Simulation summary

The etch step (*O)3Si(OCH3) + HF(g) → (*O)2SiF(OCH3) + *OH (HF breaking the Si-O back bond) on OH-terminated SiO₂(101) (α-cristobalite, single silanols, 4.9 OH nm⁻²) (simulation cell of 1.63 nm²) was studied in r²SCAN+rVV10 (remark: charges from the smooth valence density), where its net charge of the gas-derived atoms at the transition state from Bader analysis equals -0.11 e and its combined Bader charge of the atoms originally in the gas phase, with the products still adsorbed equals -0.17 e.